Calculated properties

* isolated Au atom on suspended defect-free graphene, strained 6% biaxially in tension: RPBE on r2SCAN+rVV10 geometries (remark: not checked against measurements) ΔE‡ for passage through the sheet, relative to the landing site 8.51 eV
* B19 WIr (Pmma), r2SCAN structure, axes b < a < c: r2SCAN with spin–orbit coupling Sharvin conductance per unit area through the (111) plane 0.939 ×10¹⁵ S/m²
* amorphous InGaZnO₄, Ga atom (with a share of the trapped electrons; neighbours O at 1.93, 1.94 and 2.00 Å; nearest metal In at 2.63 Å; 1.86 Å from the defect) at an O vacancy (charge 0; the missing O was bonded to 1 In and 2 Ga; nearest metals Ga at 1.9 Å, In at 2.2 Å, Ga at 3.0 Å, In at 3.0 Å and Zn at 3.5 Å): r2SCAN (remark: such values missed their lab check; a learned potential made the glass; includes a lasting rearrangement of the glass; the sign means little, as η is near 1) nuclear quadrupole coupling constant C_Q of ⁷¹Ga 18.9 MHz, η_Q 0.86
* amorphous oxide with a metal composition of In:Ga:Zn = 3:1:1, O atom (bonded to 1 In, 1 Ga and 2 Zn; to 2 In, 1 Ga and 1 Zn without the defect; 2.19 Å from the defect) at an O vacancy (charge 0; the missing O was bonded to 2 In and 1 Zn; nearest metals In at 1.7 Å, Zn at 1.8 Å, In at 1.9 Å, In at 3.3 Å and Zn at 3.3 Å): LAK on r2SCAN geometries (remark: such values missed their lab check; a learned potential made the glass; it may ionize in a larger cell; includes a lasting rearrangement of the glass) ¹⁷O quadrupolar coupling constant C_Q 2.04 MHz
* scandium digermanide (Cmcm): RPBE (remark: not checked against measurements) Sharvin conductance per unit area through the (111) plane 0.611 ×10¹⁵ S/m², mean ballistic G/A, averaged over all planes 0.579 ×10¹⁵ S/m²
* polar o-phase (Pca21) Hf₀.₅Zr₀.₅O₂ (110) film with 16 layers of metal ions and vacuum on both sides, polar c axis, layer-by-layer Hf/Zr ordering, no adsorbates: one-shot HSE06 on r2SCAN+rVV10 orbitals and geometries (remark: not checked against measurements; the k-mesh can miss a band edge) electron affinity measured from the bulk E_C to the mean of the two surface vacuum levels 1.08 eV
* single Co adatom on 3% biaxially tensile-strained Mo(110): RPBE (remark: the same calculation in r2SCAN+rVV10 missed its lab check on metal adatoms; functionals disagree on its spin) adatom adsorption energy E_ads (gas-phase atom as zero, negative if bound) -3.970 eV
* ferroelectric o-phase (Pca21) Hf₀.₅Zr₀.₅O₂ (111) layer between two grounded Mo-terminated MoN (0001) contacts, ferroelectric: ordered alloy, 6 cation layers, single domain, electrodes: NiAs-type MoN strained to the ferroelectric, interfaces: abrupt, polarization reference: cubic fluorite: r2SCAN+rVV10 (remark: not checked against measurements; the electrode is strained by up to 5.4%) zero-field P_z of the mid-film structure (cubic fluorite reference) 28.3 μC/cm2, displacement field D in the middle of the film 27.5 μC/cm2, out-of-plane lattice strain in the center of the film relative to bulk under the same in-plane strain 0.1 %
* gas-phase dissociative electron attachment e⁻ + Hf(OMe)4(PH3) → Hf(OMe)3(PH3) + OCH3⁻: ωB97M-V//ωB97X-D3(BJ) (remark: not checked against measurements) thermochemical threshold at 0 K 3.59 eV
* gaseous Nb(NtBu)H⁺, doublet, cation of: (tert-butylimido)hydridoniobium: ωB97X-D3(BJ) net atomic charge of niobium in the Hirshfeld scheme 1.09 e, sum of Hirshfeld atomic charges over the N-t-Bu ligand 0.04 e, Hirshfeld net atomic charge of the lone H substituent at the central Nb -0.13 e, net Hirshfeld spin population at the Nb site 1.06, Hirshfeld spin population on the NtBu ligand -0.08, integrated spin density on the monoatomic H ligand of the central Nb (Hirshfeld partitioning) 0.02
* gas-phase reaction IrCp(C2H4)2 + H2 → IrH(C2H4)2 + CpH: PBE0-D3(BJ) (remark: not checked against measurements) enthalpy of reaction at 298 K 185.4 kJ mol⁻¹, entropy of reaction at 298 K and 1 bar 75 J/(mol K)
* α-quartz silica (P3₂21), interstitial Si (Siᵢ), q = +2: r2SCAN QTAIM charge of a single O atom 4.5 Å away from the defect centre -1.61 e, QTAIM charge of a single Si atom 4.6 Å away from the defect centre 3.22 e, QTAIM charge of a single Si atom 4.7 Å away from the defect centre 3.22 e
* N vacancy close to the Si₃N₄/GaN interface for the two polar orientations of GaN, 3.3 Å into GaN from interface 2, N-face GaN (000-1) / Si₃N₄, 4-fold Ga coordination: TASK (remark: one site in one model; shallow levels aren't counted) lowest-energy charge state with the Fermi level at the GaN valence band edge 3 e, stable charge state for the Fermi level at the GaN conduction band minimum -1 e
* aluminum nitride, Sb-for-N substitution (SbN), lowest formation energy configuration for each q: r2SCAN (remark: not checked against measurements) lowest principal value of the elastic dipole tensor for q = +2, E_F = E_VBM (positive = expansive) 21.1 eV, middle eigenvalue of the elastic dipole tensor, charge state +2, E_F at the valence band maximum (positive for lattice expansion) 28.3 eV, P_1 in the +2 charge state for E_F = E_v (elastic dipole principal values ordered P_1 ≥ P_2 ≥ P_3, positive for dilatation of the crystal) 35.4 eV
* aqueous conversion of [Zn(H3SiO4)(OH)(H2O)4] (octahedral, singlet, ligand bound by 1 O, protonated at O ×3) to [Zn(H3SiO4)(OH)(H2O)2] (tetrahedral, singlet, ligand bound by 1 O, protonated at O ×3), balanced by liquid water; ligand, in any protonation state: silicate: ωB97M-V/SMD//B3LYP-D4 with 12 explicit outer waters and a learned potential's vibrations (remark: not checked against measurements; unsure by about 10 kJ/mol) standard Gibbs free energy change at 25 °C 3.0 kJ mol⁻¹
* AlH(CH₃)₂I(a) → AlH(CH₃)I(a) + CH₃(a) at the Al-terminated Al₃Ti(110) surface: harmonic transition-state theory on rev-vdW-DF2 (remark: this method missed its lab check on barriers; only an estimate, as no saddle converged) log₁₀(k_−1/s⁻¹), reverse step, per site with θ = 1 for each reacting adsorbate, T = 300 °C 10.0
* gas-phase reaction SbMe3 → SbMe2 + Me: a collision-limit estimate on r2SCAN-D4//PBE0-D3(BJ) (remark: not checked against measurements) log10 of an upper bound on the high-pressure rate constant in s⁻¹ at 200 °C -6.7, log10 of an upper bound on the high-pressure rate constant in s⁻¹ at 300 °C -2.4, log10 of an upper bound on the high-pressure rate constant in s⁻¹ at 400 °C 0.7
* gas-phase reaction Sn(tBu)(NMe2)3 + H2O → Sn(NMe2)3(OH) + isobutane: PBE0-D3(BJ) (remark: not checked against measurements; the barrier from the reactants' complex may be much higher) enthalpy of activation at 298 K (one step, relative to separated reactants) 144.5 kJ mol⁻¹, entropic term ΔS‡ of the one-step barrier at 298 K and 1 bar, measured from separated reactants -161 J/(mol K)
* hydroxylated m-HfO₂(-111) with terminal and bridging OH coverages of 2.3 and 2.3 nm⁻², Si atom (bonded to 3 Cl and Si, and to 2 O of the surface) of intact adsorbed Si2Cl6, at a coverage of 0.76/nm²: r2SCAN+rVV10 (remark: partly dissociated, with a bond stretched by over 18%; at best metastable, as a reacted form is lower) shortest Si–Cl bond length 2.22 Å, longest Si-Cl bond distance 2.50 Å, silicon–silicon bond length 2.36 Å, minimum Si–O bond distance to the substrate 1.72 Å, length of the longest bond from silicon to surface oxygen 1.74 Å, height above the topmost non-hydrogen atom of the adsorbate-free surface 0.6 Å
* amorphous Si₃N₄ (NH₂: 4.3 nm⁻², NH: 4.3 nm⁻²), F atom (bonded to Cl; accepting an H bond from N; one of 3 alike) of intact adsorbed ClF3, at a coverage of 0.86/nm²: HSE06 ΔSCF on r2SCAN+rVV10 geometries (remark: not checked against measurements; one small patch, and a learned potential made the glass; the surface is metastable, as it has a lower form; at best metastable, as a reacted form is lower; less sure, as electrons probably drifted into a level that the hole pulls down) F 1s core-level shift relative to F bonded to Cl in gas-phase ClF₃ (heavy-atom neighbor at 1.71 Å) -3.99 eV
* Cl adlayer on the mixed Si/Ti-terminated Ti₅Si₃(0001) surface, periodic surface cell of 1.44 square nanometres: r2SCAN+rVV10//rev-vdW-DF2 (remark: not checked against measurements; run without spin, with rev-vdW-DF2's change with spin added; the program warned about an electronic state) average formation energy per adsorbed species at 0.7 per square nanometre, relative to Cl₂ in the gas phase -3.92 eV, average formation energy per adsorbed species at 2.8 per square nanometre, relative to Cl₂ in the gas phase -3.51 eV, average formation energy per adsorbed species at 11.1 per square nanometre, relative to Cl₂ in the gas phase -2.11 eV
* scandium trialuminide (Pm-3m), slip by 1/2[1-10] on the (111) plane, interplanar spacing at the slip plane 2.38 Å, 2% biaxial compressive strain in the slip plane: PBEsol on r2SCAN geometries (remark: not checked against measurements) γ_usf with in-plane atomic positions held fixed and relaxation along the plane normal 978 mJ/m², GSFE at full slip (normal relaxation only) 564 mJ/m²
* F at an interstitial site in amorphous In-Ga-Zn oxide (In:Ga:Zn = 5:1:6 at. ratio), site occupied as fluoride at defect charge -1, F lying 2.07 and 2.11 Å from two Zn cations and 2.20 Å from one In, electron chemical potential at the CBM, ½F₂ reference state: HSE06 (remark: a learned potential made the glass; not checked against measurements; one site in one model) E_f (q = -1) -3.15 eV
* amorphous In-Ga-Zn oxide (In:Ga:Zn = 1:2:1), Zn atom (bonded to 5 O; 2.73 Å from the defect) at interstitial H (charge -1; as a hydroxyl; nearest metals Zn at 2.4 Å, Ga at 2.5 Å, Zn at 2.6 Å, Ga at 2.7 Å and Zn at 2.7 Å): HSE06 on r2SCAN geometries (remark: such values missed their lab check; a learned potential made the glass; it may ionize in a larger cell; metals trap two of the electrons, and in HSE06 such forms are almost never as stable as charge +1) ⁶⁷Zn quadrupolar coupling constant C_Q 16.1 MHz
* (111) surface of silicon with one Cl atop every top-layer Si atom, etch step Cl(g) → Cl (on the site's own Si), with the surface's Si-Si and Si-Si (the named bond) parted (the first reaction of Cl• near the Si-Si back bond of (*Si)2SiCl2; once the site has reacted with 1 Cl2), in-plane supercell area: 1.15 nm2: transition-state theory on r2SCAN+rVV10 (remark: this method missed its lab check on barriers; an adsorbed atom starts beneath the surface; another bond may react more easily; includes the strain of a crowded layer; semilocal DFT tends to lower or remove radicals' barriers; without the halogen atom's spin-orbit coupling) base-10 logarithm of the forward rate per unoccupied site in s⁻¹, from the gas at 1 Torr, 600 °C 4.7
* gaseous MgH(NMe2), name: (dimethylamido)hydridomagnesium: binary-encounter-Bethe (BEB) theory on Hartree-Fock orbitals with an ωB97M-V threshold (remark: not checked against measurements) σ_ion (total, electron impact, 50 eV) 11.2 Å², σ_ion (total, electron impact, 70 eV) 11.6 Å², σ_ion (total, electron impact, 100 eV) 11.0 Å², σ_ion (total, electron impact, 200 eV) 8.49 Å², σ_ion (total, electron impact, 500 eV) 4.87 Å², σ_ion (total, electron impact, 1000 eV) 2.92 Å²
* Si-N bond scission by aqueous H₂SO₄ in Si(OH)₃-NHSiH₃ (a model cluster for Si3N4), extra explicit H2O: 3, etchant: 1 mol/L, preassociated, mechanism: associative: ωB97M-V/C-PCM//B3LYP-D4 (remark: this method missed its lab check) ΔG(separated reactants → reactant complex) at 25 °C -6.7 kJ mol⁻¹, relative Gibbs energy of TS1 (Si-O formation, 25 °C, separated reactants taken as zero) 23.0 kJ mol⁻¹, ΔG_IM relative to the sum of the isolated reactants (adduct intermediate, T = 25 °C) 1.2 kJ mol⁻¹, ΔG(isolated reactants → transition state 2) for cleavage of the Si–N bond at 25 °C 15.5 kJ mol⁻¹, ΔG(separated reactants → product complex) at 25 °C -56.9 kJ mol⁻¹
* the reactant complex of the gas-phase abstraction Ru(PhEt)(chd) + CH3 → Ru(cyclo[C(CH2CH2)CHCHCHCHCH])(chd) + CH4, doublet; PhEt: ethylbenzene, chd: 1,3-cyclohexadiene: PBE0-D3(BJ)//ωB97X-D3(BJ) (remark: not checked against measurements) H − H(separated reactants) at 298 K -3.8 kJ mol⁻¹
* Cl replacing Al at the coincidence interface of NiAl(110) with O-terminated α-quartz SiO₂(0001), Γ = 1/1.74 atoms/nm², 15:8 interface supercell, twisted by 30°, SiO₂ lattice strained 2.9% and 0.8%: r2SCAN (remark: this method missed its lab check; an idealized interface, with no sites tried inside the SiO2; the partner has distorted; a lower, rearranged form isn't counted; the conductor would break within itself first; the fracture surfaces are metastable; the bare oxygen-rich face may have a lower form) change in ideal work of separation per segregant atom, Rice-Wang thermodynamic model, segregant on the NiAl fracture surface (negative if embrittling) -2.38 eV, change in work of separation per unit area, solute on the NiAl fracture surface -0.22 J/m^2
* V-doped 2H-WSe₂ (P63/mmc) with 3.12% of W sites substituted (5.0×10²⁰ cm⁻³), bulk layered structure, periodically repeated neutral impurities, r2SCAN+rVV10 lattice of the pure host, spin-orbit coupling not included: LAK on r2SCAN+rVV10 geometries (remark: the same calculation in HSE06 missed its lab check) calculated change in E_g on adding as many holes to the undoped host in jellium 0.001 eV
* Sr₂TiO₄ in the Ruddlesden-Popper structure with lanthanum and sodium dopants on strontium sites (2 La and 2 Na in 4 formula units), lowest arrangement found, stress-free, space group Cmm2, the ideal Ruddlesden-Popper cell's axes a ≤ b: LDA (remark: not checked against measurements; includes local shifts around the defects) average polar displacement of Ti along a 0.000 Å, mean Ti polar displacement ⟨u_b⟩ 0.000 Å, polar displacement parallel to c averaged over titanium sites 0.093 Å, formal-charge ionic polarization 7.4 μC/cm2
* zinc-blende boron arsenide, La-for-B substitution (LaB), at the chemical-potential limit giving the lowest formation energy, Δμ(La) = -3.68 eV, Δμ(B) = -0.24 eV (elemental references): r2SCAN with HSE06 band edges (remark: not converged with the cell's size; not checked against measurements) defect formation energy at the valence band maximum (q = +2) 8.49 eV, defect formation energy at the valence band maximum (q = +1) 8.26 eV, defect formation energy at the valence band maximum (q = 0) 8.69 eV, midgap formation energy 8.69 eV